MgScPdNi (F-43m), neutral V_Pd, 32-site supercell by DFT (r2SCAN) -> density of states within about 0.4 eV of the Fermi level 0.592 states/eV per atom
ZrNiSi (Pnma) by MS-B86bl (remark: doubtful: the average over energy may be far from the value at the Fermi level itself, and can even change the other way) -> density of states within about 0.4 eV of the Fermi level 0.444 states/eV per atom
BaRhPt2Ga4(10-10) surface (R-3m), 6.1 Å thin film by DFT (PBEsol) -> density of states within about 0.2 eV of the Fermi level 0.599 states/eV per atom
NiCu5(10-10) surface (P-3m1), 8.7 Å thin film by DFT (LDA) -> magnetic moment 0.00 μB per atom